Computed values

Compound; Space group; System; Method; Remark; Result
V_O with added F near the a-Al2O3/a-InGaZnO4 interface; -; 0.4 Å deep in a-Al2O3, measured from interface 2; DFT-HSE06; "one site in one model; includes a wider rearrangement of the stack; an unsure charge correction; a lower structure may be missing; not checked against measurements"; "ΔE_pass relative to F2 molecules, EF at mid-gap of a-InGaZnO4 (negative = exothermic) -2.80 eV; ΔE of the reaction defect + HF → passivated defect + 1/2 H2 at EF = midgap of amorphous InGaZnO4 (ΔE < 0 exothermic) 0.10 eV"
wurtzite GaN; P63mc, #186; O interstitial, charge -1, spin 1/2, about Cs symmetry, nucleus: Ga with 4 N at 1.94 to 2.01 Å and 1 O at 2.11 Å, 1.94 Å from the atom with the most spin, mean of 2 alike; DFT-HSE06; this charge is never the stable one; "⁶⁹Ga nuclear quadrupole coupling eQV_zz/h -21.0 MHz; η_EFG 0.29; spin density integrated over the atom's Voronoi cell -0.007 electrons; s-orbital spin population in the atom's PAW sphere -0.003 electrons; integrated p spin density inside the atomic PAW sphere -0.005 electrons; atomic d spin population ρd (PAW sphere) 0.002 electrons"
polar o-Hf0.5Zr0.5O2 with 6.25% of the cations replaced by La and 1.56% of the O sites left vacant as compensation; -; coherently strained (001) film, +2% biaxial, disorder represented by one Hf15Zr15La2O63 quasirandom cell, single ferroelectric domain, 1-axis long, 3-axis parallel to the fluorite-referenced polarization; DFT (LDA); not checked against measurements; "piezoelectric constant e33 -2.13 C/m2; piezoelectric constant e31 -2.19 C/m2; piezoelectric constant e32 -1.80 C/m2; piezoelectric constant e15 -0.47 C/m2; piezoelectric constant e24 0.52 C/m2"
gas-phase dissociative electron attachment e⁻ + AlHPh → AlH⁻ + Ph; -; -; r2SCAN-D4//ωB97X-D3(BJ); not checked against measurements; minimum energy thermochemically required for the reaction at 0 K 2.09 eV
reaction of aqueous MoO(OH)3(H2O) with HF to form MoOF(OH)2(H2O)2; -; -; ωB97M-V/SMD//B3LYP-D4 with no outer waters; not checked against measurements, and ωB97M-V/SMD's mean absolute error on binding constants is 8.1 log units; "log K at 25 °C 6.2; standard molar Gibbs energy of reaction at 25 °C -35.2 kJ mol⁻¹"
F on O's site in amorphous In-Ga-Zn oxide (In:Ga:Zn = 10:1:1); -; at an O site originally bonded to In at 2.07 Å, In at 2.10 Å, In at 2.16 Å; HSE06 (relaxed in HSE06); "a learned potential made the glass; not checked against measurements; one site in one model; the ion has left its site, so it's more like an interstitial near a neutral vacancy"; (−/+) CTL below the CBM -1.13 eV
Si(100)-(2×1):H with H–Si–Si–H dimers; -; "Al atom (in C4H10Al; bonded to 2 C, and to Si of the surface) of the adsorbed product of the step Si-H* + AlEt3 → Si-AlEt2* + C2H6, surface concentration Γ = 0.85 nm⁻²"; r2SCAN ΔSCF on r2SCAN+rVV10 geometries; "not checked against measurements; the product may have lower forms"; "Al 2p3/2 CLS (reference: Al coordinated to 3 C in a free Et3Al molecule) -1.05 eV; initial-state part of the Al 2p3/2 shift (relative to Al bonded to 3 C in gaseous AlEt3) 1.02 eV; final-state (screening) part of the Al 2p3/2 shift (relative to Al bonded to 3 C in gaseous AlEt3) -2.07 eV"
reaction SiOC(CH3)(CHC(CH3)(O))* → acac* + Si* on Si-terminated NiSi2(111); -; acac: acetylacetonate; rev-vdW-DF2; not checked against measurements; reaction energy relative to isolated adsorbed species, without coadsorbate interactions 0.24 eV
the gas-phase dissociation C2H4 → C2H3 + H; -; parent molecule: ethylene; r2SCAN-D4//ωB97X-D3(BJ); not checked against measurements; BDE at 0 K 4.47 eV
free pair of neutral nickel and thallium atoms; -; lowest-lying state found, measured from the free-atom dissociation limit; scalar-relativistic CCSD(T); not checked against measurements; "E_int at R = 0.8 Å 479.8 eV; E_int at R = 0.9 Å 295.3 eV"
amorphous mixed oxide of indium, gallium and zinc in the atomic proportions 3:1:2; -; "H atom (neighbours Zn at 1.73 Å (which has 4 O); nearest O at 2.24 and 2.44 Å) with the most spin in its sphere at interstitial H (charge 0; as H on metal; nearest metals Zn at 1.7 Å, In at 2.6 Å, In at 2.7 Å, Zn at 3.0 Å and Ga at 3.0 Å)"; DFT-r2SCAN; "a learned potential made the glass; the structure isn't a minimum in HSE06; this form is never the stable one in HSE06"; "¹H isotropic hyperfine coupling constant 1004 MHz; principal value of A(¹H) with the smallest magnitude 1001 MHz; second-strongest principal hyperfine coupling to the hydrogen-1 nucleus 1005 MHz; ¹H hyperfine coupling tensor principal component (largest in magnitude) 1006 MHz"
gas-phase reaction WCp2H2 + NH3 → WCpH2(NH2) + CpH; -; -; r2SCAN-D4//PBE0-D3(BJ); not checked against measurements; ΔH_298K for the reaction 187.8 kJ mol⁻¹
the aqueous cleavage of the Hf-O bond of Hf(OH)3-OHf(OH)3 (a cluster model of HfO2) by acid hydrolysis with H3O⁺; -; no further explicit waters, etchant at 1 mol/L, hydrolysis; PBE0-D3(BJ)/SMD//B3LYP-D4; "this method missed its lab check; includes the metal's uptake of water; the metal may hold too few waters; with so few waters the separated reactants lie too high, so the etchant seems too reactive; forms with a further bridge, which can be much lower, were left out"; "relative Gibbs energy of the pre-reactive complex (25 °C, separated reactants as zero) -91.7 kJ mol⁻¹; activation free energy ΔG‡ for breaking the Hf-O bond at 25 °C (referenced to infinitely separated reactants) -32.0 kJ mol⁻¹; Gibbs free energy of the product complex relative to the separated reactants at 25 °C -39.7 kJ mol⁻¹"
the gas-phase reaction AlClF2 → AlF2 + Cl; -; -; ωB97M-V//PBE0-D3(BJ); not checked against measurements; ΔH_298K of reaction 491.7 kJ mol⁻¹
gaseous Te(SiMe3); -; name: (trimethylsilyl)tellurium; ωB97X-D3(BJ); -; "Hirshfeld partial charge on tellurium -0.09 e; Hirshfeld charge on the trimethylsilyl ligand 0.09 e; Te Hirshfeld spin population 0.93; Hirshfeld spin population on the trimethylsilyl ligand 0.07"
gaseous SiOF; -; name: fluorooxosilicon; ωB97M-V//ωB97X-D3(BJ); -; "Si 3s component of the MO emptied upon vertical ionization 42 %; O 2p component of the MO emptied upon vertical ionization 26 %; Si 3p component of the MO emptied upon vertical ionization 18 %; F 2p component of the MO emptied upon vertical ionization 8 %; proportion of the orbital vacated on vertical ionisation lying outside the occupied shells of the free atoms 5 %; rms radius of the orbital vacated by ionization without geometry relaxation 1.5 Å"
the reaction SiH2OC(CF3)(CHC(CF3)(O))* → SiHOC(CF3)(CHC(CF3)(O))* + H* on Cu(111); -; -; optB88-vdW//rev-vdW-DF2; the same calculation in rev-vdW-DF2 missed its lab check; forward activation barrier from the adsorbed reactant 0.48 eV
amorphous mixed oxide of indium, gallium and zinc in the atomic proportions 4:2:3; -; "O atom (bonded to 1 Ga and 2 Zn; 2.81 Å from the defect) at interstitial H (charge -1; as a hydroxyl; nearest metals Zn at 2.4 Å, Ga at 2.5 Å, Zn at 3.0 Å, In at 3.2 Å and Ga at 3.3 Å)"; LAK on r2SCAN geometries; "such values missed their lab check; a learned potential made the glass; it may ionize in a larger cell; metals trap two of the electrons, and in HSE06 such forms are almost never as stable as charge +1; includes a lasting rearrangement of the glass"; ¹⁷O NMR quadrupolar coupling parameter C_Q 4.65 MHz
a parallel bilayer of PtS2 on H-MoTe2 midway between AbA BcA and AbA CaB stacking; -; sites lettered from the bottom, anions in capitals, strained to a common lattice; optB86b-vdW; "not checked against measurements; sensitive to the choice of valence shells"; "energy change on going from AbA BcA to this stacking 36.64 meV per unit cell; interlayer distance between facing atomic planes 3.242 Å"
monoclinic HfO2; -; pair made of a missing O atom and substitutional Ti on the Hf site, charge +1, spin 1/2, on the O site with 3 Hf at a mean 2.08 Å, about C1 symmetry, nucleus: O with 1 Ti at 1.96 Å and 2 Hf at 2.09 to 2.15 Å, 1.96 Å from the atom with the most spin; PBEsol on HSE06 geometries; -; "isotropic hyperfine parameter a for ¹⁷O 3.90 MHz; uniaxial hyperfine constant b of the oxygen-17 nucleus (A∥ = a + 2b) -1.79 MHz; ¹⁷O nuclear quadrupole coupling e²Qq/h -1.27 MHz; spin density integrated over the atom's Voronoi cell 0.003 electrons"
substitutional N on the O site in amorphous In-Zn-O (In:Zn = 2:1); -; at an O site with original Zn–O bonds of 2.07 and 2.10 Å and In–O bonds of 2.17 and 2.32 Å; DFT-HSE06; "a learned potential made the glass; not checked against measurements, and a related check on crystals missed; a single hole may be bound too weakly; one site in one model"; "(0/+) CTL below the CBM 0.36 eV; (−/0) CTL below the CBM 0.39 eV; (0/+) CTL above the VBM 1.54 eV; (−/0) CTL above the VBM 1.51 eV"
zinc-blende BP; F-43m, #216; Al interstitial, defects of charge +3 at 1×10²⁰ cm⁻³, 300 K, single-mode relaxation time approximation, no scattering by free electrons or holes; r2SCAN + T-matrix and Boltzmann transport; this method missed its lab check on dopants that give free carriers; "frequency at which the cumulative κL reaches 50% of its total 3.9 THz; MFP below which phonons contribute 50% of the lattice thermal conductivity 840 nm"
single Mo_ad on clean W2N(001) (β-Mo2N type, tetragonal); -; -; transition-state theory on RPBE with rev-vdW-DF2's prefactor; "the same calculation in r2SCAN+rVV10 missed its lab check on barriers; the adatom is metastable, as it's lower once it enters or rearranges the surface; the surface is metastable, as it has a lower form"; "adatom hop rate per path along the easy diffusion direction at 25 °C 0.00012 s⁻¹; adatom hop rate per path along the easy diffusion direction at 100 °C 0.21 s⁻¹; adatom hop rate per path along the easy diffusion direction at 250 °C 1100 s⁻¹; adatom hop rate per path along the easy diffusion direction at 400 °C 120000 s⁻¹"
single Ag adatom on α-cristobalite SiO2(101) with 4.9 single silanols per nm²; -; unreacted with the surface; HSE06+D3(BJ)//r2SCAN+rVV10; the same calculation in r2SCAN+rVV10 missed its lab check; E_bind vs. free atom (> 0 if bound) 0.30 eV